Computed values

CsZnNpS3 [Cmcm] by r2SCAN+rVV10 -> mean atomic volume 28.0 A^3/atom
CrTaO4 [C2/m] by r2SCAN+U -> chromium 3d occupation number per atom 4.0, occupied Cr 3d band centre relative to the VBM -2.42 eV, tantalum 5d occupation number per atom 2.4, occupied Ta 5d band centre relative to the VBM -4.77 eV, oxygen 2p occupation number per atom 4.9, occupied O 2p band centre relative to the VBM -3.71 eV